NbPtMo2S8 (P-6m2)
functional: r²SCAN+D3(BJ)
density of states within about 0.4 eV of the Fermi energy: 0.384 states/eV per atom
G_VRH: 28.02 GPa
VRH Young's modulus: 71.53 GPa
second-order elastic constant C11: 174.1 GPa
second-order elastic constant C12: 71.20 GPa
second-order elastic constant C13: 12.94 GPa